| Formula | Space group | Functional | Result |
|---|---|---|---|
| orthorhombic PdCaP₂O₇ | Imma | r²SCAN | mean atoms-in-molecules (AIM) charge on Ca 1.71 e; mean atoms-in-molecules (AIM) charge on Pd 0.94 e; mean atoms-in-molecules (AIM) charge on P 3.87 e; mean atoms-in-molecules (AIM) charge on O -1.48 e |
| orthorhombic Sc₂CaS₄ | Cmcm | r²SCAN | mean atoms-in-molecules (AIM) charge on Ca 1.54 e; mean atoms-in-molecules (AIM) charge on Sc 1.88 e; mean atoms-in-molecules (AIM) charge on S -1.33 e |
| orthorhombic AlFe₃ | Immm | r²SCAN | mean atoms-in-molecules (AIM) charge on Fe -0.44 e; mean atoms-in-molecules (AIM) charge on Al 1.31 e |
| tetragonal VNa₂RbS₄ | I4̄2m | r2SCAN+rVV10 | mean atoms-in-molecules (AIM) charge on Rb 0.82 e; mean atoms-in-molecules (AIM) charge on Na 0.86 e; mean atoms-in-molecules (AIM) charge on V 1.66 e; mean atoms-in-molecules (AIM) charge on S -1.05 e |
| hexagonal SnGaV₄N₂ | P6̄m2 | r²SCAN | mean atoms-in-molecules (AIM) charge on V 1.23 e; mean atoms-in-molecules (AIM) charge on Ga -0.73 e; mean atoms-in-molecules (AIM) charge on Sn -0.65 e; mean atoms-in-molecules (AIM) charge on N -1.77 e |
| Zr3Ir2PtAl3 | P-62m | r²SCAN | mean atoms-in-molecules (AIM) charge on Zr 1.69 e; mean atoms-in-molecules (AIM) charge on Ir -3.14 e; mean atoms-in-molecules (AIM) charge on Pt -3.63 e; mean atoms-in-molecules (AIM) charge on Al 1.61 e |
| LaPtGa2 | Cmcm | r²SCAN | mean atoms-in-molecules (AIM) charge on La 1.55 e; mean atoms-in-molecules (AIM) charge on Pt -1.48 e; mean atoms-in-molecules (AIM) charge on Ga -0.03 e |
| triclinic CrZnSF₅ | P1 | r2SCAN+U | mean atoms-in-molecules (AIM) charge on Zn 1.39 e; mean atoms-in-molecules (AIM) charge on Cr 2.08 e; mean atoms-in-molecules (AIM) charge on S 0.10 e; mean atoms-in-molecules (AIM) charge on F -0.71 e |
| orthorhombic Zn₂Ir₃Mn | Cmmm | r²SCAN | mean atoms-in-molecules (AIM) charge on Mn 0.99 e; mean atoms-in-molecules (AIM) charge on Ir -0.72 e; mean atoms-in-molecules (AIM) charge on Zn 0.59 e |
| KNO₃-IV | - | r²SCAN | mean atoms-in-molecules (AIM) charge on K 0.89 e; mean atoms-in-molecules (AIM) charge on N 0.88 e; mean atoms-in-molecules (AIM) charge on O -0.59 e |
| hexagonal Mg₃Yb₄H₁₄ | P6̄2m | r²SCAN | mean atoms-in-molecules (AIM) charge on Yb 1.49 e; mean atoms-in-molecules (AIM) charge on Mg 1.67 e; mean atoms-in-molecules (AIM) charge on H -0.78 e |
| trigonal CrScTeO₆ | P3̄1c | r2SCAN+U | mean atoms-in-molecules (AIM) charge on Sc 2.21 e; mean atoms-in-molecules (AIM) charge on Cr 1.89 e; mean atoms-in-molecules (AIM) charge on Te 3.44 e; mean atoms-in-molecules (AIM) charge on O -1.26 e |
| La2NiGa7 | P4mm | r²SCAN | mean atoms-in-molecules (AIM) charge on La 1.46 e; mean atoms-in-molecules (AIM) charge on Ni -0.70 e; mean atoms-in-molecules (AIM) charge on Ga -0.32 e |
| triclinic Na₂SO₄·8H₂O | P1̄ | r2SCAN+rVV10 | mean atoms-in-molecules (AIM) charge on Na 0.89 e; mean atoms-in-molecules (AIM) charge on H 0.63 e; mean atoms-in-molecules (AIM) charge on S 4.06 e; mean atoms-in-molecules (AIM) charge on O -1.32 e |
| tetragonal Ag₂Y | I4/mmm | r²SCAN | mean atoms-in-molecules (AIM) charge on Y 1.67 e; mean atoms-in-molecules (AIM) charge on Ag -0.83 e |
| tetragonal SnCoTi₁₀Sb₄ | I422 | r²SCAN | mean atoms-in-molecules (AIM) charge on Ti 0.98 e; mean atoms-in-molecules (AIM) charge on Co -1.47 e; mean atoms-in-molecules (AIM) charge on Sn -1.46 e; mean atoms-in-molecules (AIM) charge on Sb -1.72 e |
| trigonal CaTlIO₆ | P3̄1c | r²SCAN | mean atoms-in-molecules (AIM) charge on Tl 1.69 e; mean atoms-in-molecules (AIM) charge on Ca 1.69 e; mean atoms-in-molecules (AIM) charge on I 3.63 e; mean atoms-in-molecules (AIM) charge on O -1.17 e |
| orthorhombic NbTa₂TiB₄ | Pmm2 | r²SCAN | mean atoms-in-molecules (AIM) charge on Ti 1.40 e; mean atoms-in-molecules (AIM) charge on Ta 1.06 e; mean atoms-in-molecules (AIM) charge on Nb 1.09 e; mean atoms-in-molecules (AIM) charge on B -1.15 e |
| rhombohedral K₂CaTe₂O₆ | R3̄m | r²SCAN | mean atoms-in-molecules (AIM) charge on K 0.88 e; mean atoms-in-molecules (AIM) charge on Ca 1.62 e; mean atoms-in-molecules (AIM) charge on Te 2.16 e; mean atoms-in-molecules (AIM) charge on O -1.28 e |
| monoclinic Ti₂ZrMg₃N₆ | C2/m | r²SCAN | mean atoms-in-molecules (AIM) charge on Mg 1.72 e; mean atoms-in-molecules (AIM) charge on Zr 2.32 e; mean atoms-in-molecules (AIM) charge on Ti 2.07 e; mean atoms-in-molecules (AIM) charge on N -1.94 e |
| tetragonal Pt₃RuY₂Ge₄ | P4̄m2 | r²SCAN | mean atoms-in-molecules (AIM) charge on Y 1.83 e; mean atoms-in-molecules (AIM) charge on Ru -0.49 e; mean atoms-in-molecules (AIM) charge on Pt -1.35 e; mean atoms-in-molecules (AIM) charge on Ge 0.22 e |
| orthorhombic Nd₂NCl₂F | Ibam | r²SCAN | mean atoms-in-molecules (AIM) charge on Nd 2.08 e; mean atoms-in-molecules (AIM) charge on N -1.70 e; mean atoms-in-molecules (AIM) charge on Cl -0.81 e; mean atoms-in-molecules (AIM) charge on F -0.85 e |
| monoclinic BiSnPt₂Ba | P2₁/m | r2SCAN+rVV10 | mean atoms-in-molecules (AIM) charge on Ba 1.30 e; mean atoms-in-molecules (AIM) charge on Pt -1.07 e; mean atoms-in-molecules (AIM) charge on Sn 0.52 e; mean atoms-in-molecules (AIM) charge on Bi 0.33 e |
| tetragonal Pt₁₂Mg₃Sb | P4/mmm | r²SCAN | mean atoms-in-molecules (AIM) charge on Mg 1.66 e; mean atoms-in-molecules (AIM) charge on Pt -0.50 e; mean atoms-in-molecules (AIM) charge on Sb 1.06 e |